* Ca2AuCu (P4/mmm), neutral Ca vacancy, 32-atom cell, from the pure elements: DFT-HSE06 (remark: doubtful: it includes the strain energy of another functional's geometry) formation energy 1.6 eV
* tetragonal In3GaP2As2 (No. 115), neutral As vacancy defect (site 3 of 3), 32-atom supercell, referenced to the pure elements: DFT-HSE06 (remark: doubtful: it includes the strain energy of another functional's geometry) formation energy 2.8 eV
* PdGeTe (P213), neutral Pd-on-Te antisite, 24-atom cell, from the pure elements: PET-OMat-S (machine-learned potential) formation energy 1.2 eV
* orthorhombic Ti2TaNbC4 (No. 47), neutral Ta-on-Ti antisite defect, 32-atom supercell, referenced to the pure elements: DFT-PBEsol formation energy 0.5 eV
* cubic CuInGa4O8 (No. 216), neutral O vacancy defect (next to 1 Cu and 3 Ga), 28-atom supercell, referenced to the pure elements: DFT-r2SCAN formation energy 4.4 eV
* tetragonal Sr2ZnGa4Ge3 (No. 115), neutral interstitial Zn, 40-atom supercell, referenced to the pure elements: PET-OMat-S (machine-learned potential) formation energy 1.6 eV
* Sc6Ge2PS3 (C2/m), neutral Ge vacancy, 36-atom cell, from the pure elements: PET-OMAD-S (machine-learned potential) formation energy 1.9 eV
* La2Pt4ZnGa3 (P-4m2), neutral Pt vacancy (site 3 of 3), 30-atom cell, from the pure elements: DFT-r2SCAN formation energy 2.4 eV
* HfAgZn14 (Amm2), neutral Zn vacancy (next to 14 Zn), 32-atom cell, from the pure elements: DFT-r2SCAN formation energy 0.1 eV
* Rb3PoH (R-3m), neutral O interstitial, 35-atom cell, from the pure elements: DFT-HSE06 (remark: doubtful: it includes the strain energy of another functional's geometry) formation energy 0.3 eV
* monoclinic Zr8C4O3 (No. 12), neutral O vacancy defect (site 1 of 2), 30-atom supercell, referenced to the pure elements: DFT (LDA) (remark: doubtful: it includes the strain energy of another functional's geometry) formation energy 5.6 eV
* monoclinic KAsS3 (No. 4), neutral As vacancy defect, 30-atom supercell, referenced to the pure elements: DFT-HSE06 (remark: doubtful: it includes the strain energy of another functional's geometry) formation energy 1.9 eV
* monoclinic ordered Ge0.6875Si0.3125 (No. 8), neutral Ge vacancy defect (site 8 of 11), supercell of 48 atoms, under germanium-rich conditions: DFT (LDA) (remark: doubtful: it includes the strain energy of another functional's geometry) formation energy 2.5 eV
* tetragonal Ag14InSn (No. 123), neutral In-on-Ag antisite defect (site 2 of 5), 32-atom supercell, referenced to the pure elements: DFT-r2SCAN (remark: doubtful) formation energy -0.1 eV
* tetragonal GeP (I4mm), neutral H interstitial, 32-atom cell, P-rich: mBEEF (remark: doubtful: it includes the strain energy of another functional's geometry) formation energy 0.8 eV
* orthorhombic Y4Au3Al (No. 25), neutral Au-on-Y antisite defect (next to 4 Al and 3 Au), 32-atom supercell, referenced to the pure elements: DFT-HSE06 (remark: doubtful: it includes the strain energy of another functional's geometry) formation energy 0.7 eV
* orthorhombic NbCoAl (No. 38), neutral Al-on-Co antisite defect (site 2 of 3), 36-atom supercell, referenced to the pure elements: DFT-PBEsol formation energy 0.4 eV
* tetragonal Ti2CrRh (No. 123), neutral Ti-on-Rh antisite defect, 32-atom supercell, referenced to the pure elements: DFT-HSE06 (remark: doubtful: it includes the strain energy of another functional's geometry) formation energy 2.7 eV
* rhombohedral MgSc2MoO6 (No. 146), neutral Mg-on-Sc antisite defect (site 1 of 2), 40-atom supercell, referenced to the pure elements: DFT-r2SCAN formation energy 2.0 eV
* Ca4Bi2Sb (I-42d), neutral Sb-on-Bi antisite, 28-atom cell, from the pure elements: WC (remark: doubtful: it includes the strain energy of another functional's geometry) formation energy -0.3 eV
* monoclinic Ga7As2Sb5 (No. 8), neutral Sb vacancy defect (site 1 of 5), 42-atom supercell, referenced to the pure elements: DFT-PBEsol (remark: doubtful: a label or description may not fit the structure that was computed) formation energy 2.3 eV
* YScIn2N4 (C2/m), neutral Cu interstitial, 32-atom cell, from the pure elements: DFT-PBEsol formation energy 4.3 eV
* cubic K2LaO6I (No. 225), neutral I vacancy defect, 40-atom supercell, referenced to the pure elements: DFT (LDA) (remark: doubtful: it includes the strain energy of another functional's geometry) formation energy 13.4 eV
* NaAuS2O8 (P21/c), neutral O vacancy (site 2 of 4), 48-atom cell, from the pure elements: DFT-r2SCAN formation energy 1.6 eV
* Ca2Au3Sn2 (C2/m), neutral Ca vacancy (next to 6 Au, 2 Ca and 6 Sn), 42-atom cell, from the pure elements: DFT-PBEsol formation energy 3.0 eV
* trigonal Ti6N2O (No. 162), neutral interstitial Ti, 27-atom supercell, referenced to the pure elements: DFT-HSE06 (remark: doubtful: it includes the strain energy of another functional's geometry) formation energy 5.4 eV
* tetragonal Ti4CoCu3 (No. 107), neutral Ti-on-Cu antisite defect (next to 4 Co, 4 Cu and 6 Ti), 32-atom supercell, referenced to the pure elements: DFT-r2SCAN formation energy 0.8 eV
* monoclinic Sc8P3S4 (No. 12), neutral S vacancy defect (site 2 of 3), 30-atom supercell, referenced to the pure elements: DFT-PBEsol formation energy 5.0 eV
* Ca2IrB (R3m), neutral Ir vacancy, 28-atom cell, from the pure elements: LAK (remark: doubtful: it includes the strain energy of another functional's geometry) formation energy 2.8 eV
* orthorhombic InGa4P4Sb (No. 44), neutral Ga vacancy defect (next to 3 P and 1 Sb), 30-atom supercell, referenced to the pure elements: DFT (LDA) (remark: doubtful: it includes the strain energy of another functional's geometry) formation energy 1.8 eV
* rhombohedral Zr2InC (No. 166), neutral In vacancy defect, 52-atom supercell, referenced to the pure elements: DFT-r2SCAN formation energy 2.4 eV
* cubic ZrRhAs (No. 216), neutral interstitial Rh, 24-atom supercell, referenced to the pure elements: DFT-r2SCAN formation energy 2.3 eV